trigonal As3 Ga3 In1 Sb1 (P3m1, #156)
functional: PET-MAD-S 1.6 (machine-learned potential)
elastic stiffness c44: 27.30 GPa
polycrystalline Poisson's ratio ν (Hill average): 0.260
Vickers hardness HV from an empirical formula: 4.966 GPa
longitudinal sound velocity vl (polycrystalline): 4.329 km s⁻¹
polycrystalline shear wave velocity: 2.467 km s⁻¹
Debye temperature from elastic wave velocities: 276.4 K

rhombohedral Bi1 Cs1 F6 Rb2 (R3, #146)
functional: SevenNet-0 (machine-learned potential)
elastic stiffness c44: 11.47 GPa
polycrystalline Poisson's ratio ν (Hill average): 0.319
longitudinal sound velocity vl (polycrystalline): 2.932 km s⁻¹
polycrystalline shear wave velocity: 1.511 km s⁻¹
Debye temperature from elastic wave velocities: 175.1 K

Cd7S2Se3Te2 (R3m)
functional: Stillinger-Weber (force field)
elastic stiffness c44: 26.80 GPa
polycrystalline Poisson's ratio ν (Hill average): 0.266
longitudinal sound velocity vl (polycrystalline): 3.963 km s⁻¹
polycrystalline shear wave velocity: 2.237 km s⁻¹
Debye temperature from elastic wave velocities: 242.6 K

NbW2Au3 (P4/mmm)
functional: PET-OMat-S (machine-learned potential)
elastic stiffness c44: 113.9 GPa
polycrystalline Poisson's ratio ν (Hill average): 0.362
longitudinal sound velocity vl (polycrystalline): 4.103 km s⁻¹
polycrystalline shear wave velocity: 1.910 km s⁻¹
Debye temperature from elastic wave velocities: 249.1 K

Y2AuO2 (I4/mmm)
functional: MACE-MPA-0 (machine-learned potential)
elastic stiffness c44: 3.53 GPa
polycrystalline Poisson's ratio ν (Hill average): 0.381
longitudinal sound velocity vl (polycrystalline): 3.758 km s⁻¹
polycrystalline shear wave velocity: 1.647 km s⁻¹
Debye temperature from elastic wave velocities: 209.0 K

ScNb2Al (P4/mmm)
functional: PET-OMat-S (machine-learned potential)
elastic stiffness c44: 62.86 GPa
polycrystalline Poisson's ratio ν (Hill average): 0.387

hexagonal Ir3 Zn1 (P-6m2, #187)
functional: MACE-MPA-0 (machine-learned potential)
elastic stiffness c44: 79.09 GPa
polycrystalline Poisson's ratio ν (Hill average): 0.333
longitudinal sound velocity vl (polycrystalline): 4.870 km s⁻¹
polycrystalline shear wave velocity: 2.435 km s⁻¹
Debye temperature from elastic wave velocities: 334.4 K

MgSiO3 (R32)
functional: rigid-ion Morse (force field)
elastic stiffness c44: 46.14 GPa
polycrystalline Poisson's ratio ν (Hill average): 0.343
longitudinal sound velocity vl (polycrystalline): 9.273 km s⁻¹
polycrystalline shear wave velocity: 4.532 km s⁻¹
Debye temperature from elastic wave velocities: 725.8 K
measured: MgSiO3 (enstatite, Pbca): Poisson's ratio = 0.22, Debye temperature = 731 K (from elastic constants, from room-temperature mean sound velocity); MgSiO3 (perovskite, Pnma): longitudinal speed of sound = 11.04 km/s (298 K, Brillouin scattering), transverse speed of sound = 6.58 km/s (298 K)

tetragonal Ni1 P1 Zn1 (I4/mmm, #139)
functional: PET-OMat-S (machine-learned potential)
elastic stiffness c44: 52.07 GPa
polycrystalline Poisson's ratio ν (Hill average): 0.314
longitudinal sound velocity vl (polycrystalline): 5.502 km s⁻¹
polycrystalline shear wave velocity: 2.866 km s⁻¹
Debye temperature from elastic wave velocities: 402.7 K

tetragonal Ga1 Li1 S4 Sn1 (I-4, #82)
functional: PET-OMAD-S (machine-learned potential)
elastic stiffness c44: 25.21 GPa
polycrystalline Poisson's ratio ν (Hill average): 0.258
longitudinal sound velocity vl (polycrystalline): 3.617 km s⁻¹
polycrystalline shear wave velocity: 2.066 km s⁻¹
Debye temperature from elastic wave velocities: 241.5 K

tetragonal Cu1 Hf1 Mo1 (P4/nmm, #129)
functional: PET-OMat-S (machine-learned potential)
elastic stiffness c44: 74.18 GPa
polycrystalline Poisson's ratio ν (Hill average): 0.301
longitudinal sound velocity vl (polycrystalline): 4.773 km s⁻¹
polycrystalline shear wave velocity: 2.548 km s⁻¹
Debye temperature from elastic wave velocities: 334.2 K

rhombohedral Bi1 Br6 Li2 Na1 (R-3, #148)
functional: PET-OMat-S (machine-learned potential)
elastic stiffness c44: 7.84 GPa
polycrystalline Poisson's ratio ν (Hill average): 0.220
longitudinal sound velocity vl (polycrystalline): 2.528 km s⁻¹
polycrystalline shear wave velocity: 1.515 km s⁻¹
Debye temperature from elastic wave velocities: 159.6 K